Computed values

elemental silicon, interstitial nickel atom next to a substitutional indium impurity, total magnetization (μB): 1 for q = 0, 0 for q = -1, metastable minimum for q = 0 by HISS (remark: this method missed its lab check) → acceptor ionization energy (0/−) 0.90 eV, (0/−) charge transition level below the CBM 0.52 eV
monoclinic zirconium(IV) oxide, zirconium-site tantalum next to zirconium-site germanium, lowest formation energy configuration for each q by r2SCAN (remark: its two charges lie on unlike sites or axes; not checked against measurements) → (+/−) charge transition level above the VBM 2.91 eV, dε(+1/-1)/dP, referenced to the VBM 39 meV/GPa, pressure coefficient of EC − ε(+1/-1) -38 meV/GPa
3C-carborundum (space group F-43m), silicon-site cobalt, total magnetization (μB): 3 for q = 0, 4 for q = -1, metastable minimum for q = 0 by HSE06 (remark: the spin is unsure) → acceptor ionization energy (0/−) 0.94 eV, (0/−) charge transition level below the CBM 1.28 eV
ferroelectric lithium metaniobate, interstitial gold atom by G0W0@r2SCAN + r2SCAN relaxation energies (remark: a lower state may be missing; spin-orbit coupling matters here, and is left out; less sure for a partly filled d or f shell; an unsure finite-size correction; the host's gap is unsure; the guest may have taken a host atom's site; not converged with the cell's size; not checked against measurements) → (5+/3+) charge transition level above the VBM 1.78 eV
ordered Sc0.125Al0.875N (space group Cm), aluminum-site manganese, ordered alloy, Wyckoff position 2a, coordinated by 4 N at an average distance of 1.91 Å by DD-RSH-CAM (remark: less sure for a partly filled d or f shell; a charge may not be stable; the carriers may be the host's own; this method missed its lab check) → (4+/2+) charge transition level above the VBM 0.09 eV, (4+/2+) charge transition level below the CBM 5.92 eV
gallium mononitride, nitrogen-site fluorine next to gallium-site beryllium, total magnetization (μB): 1 for q = 0, 0 for q = -1 by DD-r2SCAN (remark: one charge is never the lowest (negative U)) → acceptor ionization energy (0/−) 2.94 eV, (0/−) charge transition level below the CBM 0.75 eV
m-hafnium(IV) oxide, hafnium-site niobium next to hafnium-site indium, total magnetization (μB): 0 for q = 0, 1 for q = -1 by HSE06 → acceptor ionization energy (0/−) 4.01 eV, (0/−) charge transition level below the CBM 1.71 eV
ordered Ga0.875Al0.125As (space group F-43m), interstitial ruthenium atom, alloy with ordered site occupancies by HSE06 (remark: a lower state may be missing; spin-orbit coupling matters here, and is left out; less sure for a partly filled d or f shell; this method missed its lab check) → (+/0) charge transition level above the VBM 0.65 eV, donor ionization energy (+/0) 0.83 eV